DFT results

Q: What does r2SCAN+rVV10 give for a free-standing Hf0.5Zr0.5O2 slab (parent phase: polar orthorhombic Pca21, orientation: (001), cation layers: 4) (polar axis c, Hf and Zr in alternate planes, bare, faces named by its polarization as cut) (remark: not checked against measurements; the film left that phase as it relaxed, and what it became depends on the search)?
A: The excess normal force per unit width per face along the 5.04 Å cell edge (positive in tension) is 1.53 N/m, the excess in-plane normal force per unit width per face perpendicular to the 5.04 Å cell edge (positive in tension) is 4.35 N/m and the excess shear stress per face along the 5.04 Å cell edge (absolute value) is 5.57 N/m.

Task: estimate the r2SCAN+rVV10 result for a free-standing (001) film of 6 cation layers cut from tetragonal (P42/nmc) HfO2 (indexed on a 3.6 × 3.6 × 5.2 Å cell, with 1 H2O taken up on each face per 25 Å² cell) (remark: not checked against measurements; the film left that phase as it relaxed, and what it became depends on the search).
Answer: excess normal force per unit width per face along the 5.04 Å cell edge (positive in tension) -0.19 N/m, excess in-plane normal force per unit width per face perpendicular to the 5.04 Å cell edge (positive in tension) 0.89 N/m and excess shear stress per face along the 5.04 Å cell edge (absolute value) 1.93 N/m